Calculations on a V_{Al} center in triclinic Al3GaO6 in P-1 (site multiplicity 2, Wyckoff letter i, coordinates 0.32, 0.08, 0.68) with r2SCAN with HSE06 band edges yield a ZPL energy for electron capture by the -2 charge state of 2.84 eV, a lattice relaxation energy for electron capture by the -2 charge state of 1.24 eV, an average vibrational quantum for electron capture by a centre of charge -2 of 73 meV, a Huang–Rhys factor (lower bound) for electron capture in the -2 charge state of 17.1, a classical CC-diagram barrier to nonradiative electron trapping by a defect of charge -2 of 0.51 eV and an emission peak energy for radiative electron capture in charge state -2 of 1.59 eV.
Calculations on a (101) slab of orthorhombic AlY2 in Pnma (terminated by Y over Al and 2 Y) with r²SCAN yield an outward relaxation of surface Y atoms relative to the slab center of -0.08 Å.